Simulation summary

ωB97X-D3(BJ) run on gaseous W(O)Et4⁺, doublet, rearranged, cation of: tetraethyloxotungsten finished: Hirshfeld charge on the W atom = 0.70 e, Hirshfeld charge on the O atom = -0.24 e, Hirshfeld spin population on the W atom = 0.85, Hirshfeld spin population on the O atom = -0.03